Computed values

H_i near the SiO2/Si0.75Ge0.25(110) interface, Si0.75Ge0.25 strained to Si (5.2 Å into the amorphous SiO2 from interface 2, bonded to 1 O at charge +1, bonded to 1 Si at charge -1) was studied in r²SCAN (remark: one site in one model; one charge is only metastable; its depth differs with its charge; the same calculation in HSE06 missed its lab check), where its Fermi level position above the Si0.75Ge0.25 VBM where the stable charge state changes between +1 and 0 equals 1.32 eV and its Fermi level position above the Si0.75Ge0.25 VBM where the stable charge state changes between +1 and -1 equals 0.70 eV.